vdW-DF-cx predicts that Ni5V in C2/m, No. 12 (with the lattice vectors of TiNi5) has an electronic DOS in a window of about ±0.2 eV centered on the Fermi energy of 1.087 states/eV per atom. DFT (PBEsol) gives AgCu in P21/m an electronic DOS in a window of about ±0.2 eV centered on the Fermi energy of 0.310 states/eV per atom. r2SCAN meta-GGA gives Ir3MoTi2Hf2 in I-4m2, No. 119 (biaxially strained by +1% in the (001) plane, cell otherwise fixed) (remark: doubtful: the average over energy may be far from the value at the Fermi level itself, and can even change the other way) an electronic DOS in a window of about ±0.2 eV centered on the Fermi energy of 0.434 states/eV per atom. HISS predicts that InPt2Pu2 in P4/mbm, No. 127 (remark: not the ground state) has an electronic DOS in a window of about ±0.2 eV centered on the Fermi energy of 0.417 states/eV per atom, a degree of spin polarisation around EF of -3.30 % and a largest atomic spin magnetic moment of 4.741 μ_B. OFR2 gives W3Ta5 in R32, No. 155 (+2% uniaxial strain parallel to [0001]) an electronic DOS in a window of about ±0.2 eV centered on the Fermi energy of 1.072 states/eV per atom. r2SCAN meta-GGA predicts that MnPt3Pd in Imm2 (remark: not the ground state) has an electronic DOS in a window of about ±0.2 eV centered on the Fermi energy of 0.980 states/eV per atom, a degree of spin polarisation around EF of 14.42 % and a largest atomic spin magnetic moment of 3.906 μ_B. mBEEF predicts that V2CoNiSi2 in P-4m2 (+1% biaxial strain in the (001) plane, other dimensions held) has an electronic DOS in a window of about ±0.2 eV centered on the Fermi energy of 0.493 states/eV per atom and a largest atomic spin magnetic moment of 0.673 μ_B. DFT (PBEsol) predicts that Ni4Au3 in C2/m, No. 12 (with the lattice vectors of Rh3Ni4) has an electronic DOS in a window of about ±0.2 eV centered on the Fermi energy of 1.424 states/eV per atom, a degree of spin polarisation around EF of -58.81 % and a largest atomic spin magnetic moment of 0.334 μ_B. MS2 predicts that TiCoGe in P-62m (at 2.5 GPa) has an electronic DOS in a window of about ±0.2 eV centered on the Fermi energy of 0.507 states/eV per atom, a degree of spin polarisation around EF of 3.14 % and a largest atomic spin magnetic moment of 0.881 μ_B. AM05 gives CaSrAs4 in C2/m, No. 12 an electronic DOS in a window of about ±0.2 eV centered on the Fermi energy of 0.399 states/eV per atom. r2SCAN-L gives AlB2-type HfB2 in P6/mmm (+1% uniaxial strain along [1-100]) an electronic DOS in a window of about ±0.2 eV centered on the Fermi energy of 0.105 states/eV per atom, a strain energy Es of 1.639 meV/atom and a tension-positive uniaxial stress of 5.593 GPa. MS1 gives Co3PtNb2 in R-3m, No. 166 (-1% uniaxial strain parallel to [1-100]) an electronic DOS in a window of about ±0.2 eV centered on the Fermi energy of 1.137 states/eV per atom. HSEsol gives SnMg7 in Fm-3m, No. 225 ((001) plane strained biaxially by +3%) an electronic DOS in a window of about ±0.2 eV centered on the Fermi energy of 0.332 states/eV per atom. DFT (PBEsol) predicts that C15 Ni2Pu has an electronic DOS in a window of about ±0.2 eV centered on the Fermi energy of 2.258 states/eV per atom, a degree of spin polarisation around EF of 81.89 % and a largest atomic spin magnetic moment of 4.867 μ_B. r2SCAN meta-GGA predicts that Sn4MgN5 in Immm, No. 71 has an electronic DOS in a window of about ±0.2 eV centered on the Fermi energy of 0.151 states/eV per atom, a Hill shear modulus of 65.59 GPa, a Hill-averaged Young's modulus of 170.5 GPa, a Poisson's ratio from the Hill-averaged bulk and shear moduli of 0.300, an aggregate compressional wave velocity VP of 5.675 km/s and a transverse acoustic velocity vT in polycrystalline form of 3.034 km/s. EV93 predicts that Pb2NiGd in P4/nmm, No. 129 (with the lattice vectors of GdNiSb2) has an electronic DOS in a window of about ±0.2 eV centered on the Fermi energy of 0.655 states/eV per atom, a degree of spin polarisation around EF of -16.51 % and a largest atomic spin magnetic moment of 6.792 μ_B. DFT (PBEsol) predicts that Bi2Zn2Ba in I4/mmm, No. 139 (+1.5% uniaxial strain parallel to [110]) has an electronic DOS in a window of about ±0.2 eV centered on the Fermi energy of 0.256 states/eV per atom. r2SCAN meta-GGA predicts that Os4CuV5 in P4/mmm, No. 123 (with the lattice vectors of V5CuFe4) (remark: doubtful: it relaxed to a cell whose proportions differ from the given one's by over 8%) has an electronic DOS in a window of about ±0.2 eV centered on the Fermi energy of 1.144 states/eV per atom. DFT-LDA gives CuCaAs in I4_1md, No. 109 an electronic DOS in a window of about ±0.2 eV centered on the Fermi energy of 0.302 states/eV per atom. DFT (PBEsol) predicts that Ni3Pt2Y3 in P-62m, No. 189 (with the lattice vectors of Y3Pt2Au3) has an electronic DOS in a window of about ±0.2 eV centered on the Fermi energy of 0.775 states/eV per atom. HSE06 hybrid DFT predicts that Pt4GeSe5 in R-3m, No. 166 (remark: doubtful) has an electronic DOS in a window of about ±0.2 eV centered on the Fermi energy of 0.407 states/eV per atom. HSE06+D3(BJ) gives 2H-NbSe2 in P63/mmc (+2% uniaxial strain along [11-20]) an electronic DOS in a window of about ±0.2 eV centered on the Fermi energy of 0.733 states/eV per atom, a strain energy Es of 2.874 meV/atom and a tension-positive uniaxial stress of 2.631 GPa. r2SCAN meta-GGA gives Ag2CuAu3 in P3m1 an electronic DOS in a window of about ±0.2 eV centered on the Fermi energy of 0.284 states/eV per atom. AM05 predicts that Ag4Mg2CaSr in Pmm2, No. 25 has an electronic DOS in a window of about ±0.2 eV centered on the Fermi energy of 0.466 states/eV per atom. DFT (PBEsol) predicts that InCuPtHf in F-43m, No. 216 has an electronic DOS in a window of about ±0.2 eV centered on the Fermi energy of 0.365 states/eV per atom, a mean Fermi speed of 4.719 10⁵ m/s, a Hill shear modulus of 40.39 GPa, a Hill-averaged Young's modulus of 112.1 GPa, a c11 of 184.2 GPa and a c12 of 157.9 GPa. LAK predicts that Sn4AgPd3Ca2 in P-4m2, No. 115 (with the lattice vectors of Ca2Pd3AgGa4) (remark: doubtful: the k-mesh, or the interpolation on it, may be too coarse) has an electronic DOS in a window of about ±0.2 eV centered on the Fermi energy of 0.389 states/eV per atom. WC predicts that Ni7Rh in Fm-3m, No. 225 ((001) plane strained biaxially by -2.4%) has an electronic DOS in a window of about ±0.2 eV centered on the Fermi energy of 1.679 states/eV per atom, a degree of spin polarisation around EF of -57.30 % and a largest atomic spin magnetic moment of 0.781 μ_B. r2SCAN meta-GGA predicts that NiCo3Ta2Si4 in P-4m2, No. 115 (remark: doubtful) has an electronic DOS in a window of about ±0.2 eV centered on the Fermi energy of 0.337 states/eV per atom. LDA (VWN) gives ThSi2-type YSi2 an electronic DOS in a window of about ±0.2 eV centered on the Fermi energy of 0.437 states/eV per atom. WC gives Y3O2 in R-3m, No. 166 (remark: doubtful: the average over energy may be far from the value at the Fermi level itself, and can even change the other way) an electronic DOS in a window of about ±0.2 eV centered on the Fermi energy of 0.794 states/eV per atom. DFT (PBEsol) predicts that MgLuNi2P2 in P-3m1 (on the lattice of MgLaNi2P2) has an electronic DOS in a window of about ±0.2 eV centered on the Fermi energy of 0.596 states/eV per atom. MS-PBEl gives Cu3Co2Zr3 in P-62m, No. 189 (-1.5% uniaxial strain parallel to [0001]) an electronic DOS in a window of about ±0.2 eV centered on the Fermi energy of 0.837 states/eV per atom.